ordered Cd0.5Zn0.5Se0.5Te0.5 (space group No. 156), (11-20) surface plane, 6.5-Å-thick slab; HSE06@PBE; ionization energy: 6.16 eV
TaNO (space group C2/m), (001) surface, 19.2 Å film; PBEsol; ionization energy: 6.10 eV